crystal	space group	theory	calculated bandgap energy [eV]
In5Al7O18	P-31m	HSE06	4.29